According to r²SCAN+SOC, A15 V3Au (Pm-3n) (-1.2% biaxial strain in the (001) plane) has an energy relative to the unstrained structure of 5.706 meV/atom and a ⟨σ_∥⟩ (tension positive) of -5.524 GPa.